Computed values

* MnP-type nickel monosilicide (Pnma): r2SCAN+rVV10 magnetic moment 0.0 μB per atom
* In2Mg3S6 (R3): r2SCAN magnetic moment 0.0 μB per atom
* Co4Fe3Si (I-4m2): r2SCAN magnetic moment 1.9 μB per atom
* ZrTaBe4 (P6/mmm): r2SCAN magnetic moment 0.0 μB per atom
* SnAuAgTe3 (P2_1/m): r2SCAN+rVV10 magnetic moment 0.0 μB per atom
* CdI2-type ferrous iodide: r2SCAN+rVV10 (remark: the magnetic order is undecided) magnetic moment 0.0 μB per atom
* Ga2SiS (I-42d): HSE06 magnetic moment 0.0 μB per atom
* Tb3PSe2 (Immm): r2SCAN (remark: 4f moments left out) magnetic moment 0.0 μB per atom
* Ir4SrGe6 (I-42m): r2SCAN magnetic moment 0.0 μB per atom
* La2Ni3Ge5 (Ibam): r2SCAN magnetic moment 0.0 μB per atom
* farringtonite (tribasic magnesium phosphate): r2SCAN+rVV10 magnetic moment 0.0 μB per atom
* ullmannite-type PdSbS (P213): r2SCAN+rVV10 magnetic moment 0.0 μB per atom